Computed values

crystal  symmetry  case  functional  remark  result  observed
titanium vanadium iodide TiVI₆  P3̄1m, No. 162  +1% [0001] uniaxial strain  LDA  -  magnetic moment 0.31 μB per atom  -
MoRu₃ intermetallic  P6₃/mmc, No. 194  +3% (0001) biaxial strain  r²SCAN  -  electronic density of states near the Fermi level (within about 0.2 eV) 0.962 states/eV per atom; direction-averaged in-plane stress σip (positive for tension) 14.89 GPa  -
BaCaF₂Cl₂  R3̄m, No. 166  under an applied pressure of 2 GPa  GGA-PBE  -  direction-averaged hole mass mh (harmonic mean) 3.663 m_0  -
cesium nickel chloride CsNiCl₃  P6₃/mmc, No. 194  +1.2% [0001] uniaxial strain  vdW-DF-cx  -  largest on-site spin moment 1.425 μ_B; energy difference ΔE with respect to the unstrained lattice 0.703 meV/atom; uniaxial normal stress (compression negative) 0.680 GPa  unstrained CsNiCl3 (hexagonal, P63/mmc): ordered moment 1 μB (for Ni, 1.6 K)
Au₂CuSn₃ intermetallic  P3̄m1, No. 164  -  r²SCAN  -  electronic density of states near the Fermi level (within about 0.4 eV) 0.330 states/eV per atom  -
lanthanum bismuth aluminum oxide La₂BiAlO₆  P4/mmm, No. 123  -  GGA-PBEsol  -  average volume per atom 13.9 Å³/atom  -
rock-salt TaC  Fm-3m  +2.25% biaxial strain in the (110) plane  GGA-PBEsol  -  calculated density 14.21 g/cm³; average nearest-neighbor distance 2.229 Å; minimum first-shell coordination distance d_min of Ta 2.229 Å; maximum first-shell Ta–neighbour separation r_max 2.270 Å; strain perpendicular to the (110) plane -1.440 %  unstrained TaC (Fm-3m): density 14.4 g/cm³ (X-ray)
aluminum niobium oxide AlNbO₄  Pmn2₁, No. 31  -  PBE+rVV10L  doubtful: it includes the strain energy of another functional's geometry  formation enthalpy -2.61 eV atom⁻¹  -
NbMoSe₃S  P3m1, No. 156  -  LDA  -  density of states at the Fermi level 0.514 states/eV per atom  -
B32 LiAl  -  -  RPBE  -  theoretical VBM–CBM gap 0.00 eV  band gap 0 eV (NaTl type, metallic, no gap)
MoPb₂ intermetallic  P6₄22, No. 181  -  r²SCAN  -  theoretical VBM–CBM gap 0.00 eV  -
Sn3GeSe4  Pm  -  rev-vdW-DF2  -  electron effective mass m* 0.20 m_0  -